Computed values

We ran r²SCAN+rVV10 on Mg_4 on clean Ge(100)-p(2×2) with buckled dimers (lowest heaped or upright form) (remark: may include a change of the surface itself; an atom lies within the surface) and found that its shortest Mg-Mg internuclear distance in the cluster is 2.88 Å, its minimum distance to surface Ge atoms is 2.55 Å, its cluster net spin magnetic moment from Hirshfeld analysis is 0.0 μB and its metal–support adhesion energy of the whole cluster, with the free cluster held in its adsorbed shape (positive if bound) is 6.14 eV. We ran r²SCAN+rVV10 on a 6-atom Mg cluster on the bare GaAs(110) surface (lowest flat-lying form) (remark: the flat form isn't level) and found that its shortest Mg-Mg internuclear distance in the cluster is 2.97 Å, its minimum distance to surface As atoms is 2.54 Å, its net atomic charge summed over the cluster, Bader method is 7.22 e, its cluster net spin magnetic moment from Hirshfeld analysis is 0.0 μB and its metal–support adhesion energy of the whole cluster, with the free cluster held in its adsorbed shape (positive if bound) is 9.16 eV. When Mg_6 on α-cristobalite SiO2(101) with 4.9 F/nm² (lowest heaped or upright form) is calculated with r²SCAN+rVV10, the shortest Mg-Mg internuclear distance in the cluster is 2.90 Å, the minimum distance to surface F atoms is 3.12 Å, the net atomic charge summed over the cluster, Bader method is 0.23 e, the cluster net spin magnetic moment from Hirshfeld analysis is 0.0 μB and the metal–support adhesion energy of the whole cluster, with the free cluster held in its adsorbed shape (positive if bound) is 0.46 eV.